When orthorhombic Li₃Ti₃Ir₃Sn₂Si (space group Imm2) is calculated with r²SCAN, the ρ is 9.470 g cm⁻³, the ⟨dNN⟩ is 2.590 angstrom, the cell parameter a is 4.349 angstrom, the unit cell dimension b is 13.10 angstrom, the c-axis length is 6.198 angstrom and the average distance between Sn and its 8 nearest neighbours is 2.725 angstrom.
When Mg3Pb2HgS6 (space group P3m1) is calculated with r²SCAN, the computed band gap is 1.7 eV.